the sodium lithium fluoride NaLi4F5 (space group I4/m) was studied in an optimally tuned hybrid (PBE-based), where its theoretical excess of the least direct gap over the band gap, by the optimally tuned hybrid equals 0.00 eV, its tuned share of exact exchange at short range equals 47.8 % and its spread of the Wannier function that it's tuned on equals 0.58 Å². Within r²SCAN, Fe4Ag2Se2S5 (space group C2) is found to have a density of 4.36 g/cm³, an energy above competing phases of 33 meV/atom and a cohesive energy of 3.82 eV/atom. Ge2OsS2 (space group P21/c) was studied in r²SCAN, where its net moment equals 0.0 μB per atom. Ir4TeS5 (space group P21212) was studied in r²SCAN+D4, where its density equals 10.45 g/cm³ and its energy above competing phases equals 116 meV/atom. Within GGA-PBE, the Zr-V-W compound ZrVW (space group Cmcm) is found to have an energy of formation of -0.1 eV per atom. Within r²SCAN, the lithium tantalum nitride LiTaN2 (space group P3m1) is found to have a density of 8.05 g/cm³, an energy above competing phases of 74 meV/atom and a cohesive energy of 5.98 eV/atom. Within GGA-PBE, brucite-type nickel hydroxide is found to have a net moment of 0.0 μB per atom. the Cs-Sr-Mg-Bi compound Cs2SrMgBi2 (space group Pmc21) was studied in r²SCAN+rVV10, where its volume equals 39 Å³ per atom.